formula	theory	remark	insulator density [g/cm³]	insulator's optical permittivity
amorphous CaO on monolayer MoS2	r²SCAN	a learned potential made the glass; this method failed its lab check	2.974	3.377
amorphous Ti0.9Si0.1O2 on Si3Ge	r²SCAN	a learned potential made the glass; this method failed its lab check	2.977	4.015
amorphous Al2O3 on monolayer MoTe2	r²SCAN	a learned potential made the glass; this method failed its lab check	3.015	2.713
amorphous Nb0.7Ga0.3O2.2 on Si	r²SCAN	a learned potential made the glass; this method failed its lab check	4.046	3.763
amorphous Nb0.8Zr0.2O2.4 on monolayer WSe2	r²SCAN	a learned potential made the glass; this method failed its lab check	3.976	4.074
amorphous Al0.8Si0.2O1.6 on GaN	r²SCAN	a learned potential made the glass	2.727	2.516
amorphous Al0.7Ta0.3O1.54N0.17 on 4H-SiC	r²SCAN	a learned potential made the glass	4.768	3.264
amorphous Sc0.8Ta0.2O1.24N0.31 on Si3Ge	r²SCAN	a learned potential made the glass; this method failed its lab check	4.835	4.697